DFT results

When boron monoselenide (BSe) in R-3m (at 0.5 gigapascals) is calculated with r2SCAN+D3(BJ), the calculated smallest direct gap is 3.231 eV. We ran HSE06 on SnSi5C6 in P3m1 and found that its calculated smallest direct gap is 3.410 eV. We ran r2SCAN+D3(BJ) on Li5AuO4 in C2/m and found that its calculated smallest direct gap is 2.436 eV. We ran r²SCAN on LiZn2ScSe4 in I-42m and found that its calculated smallest direct gap is 2.618 eV.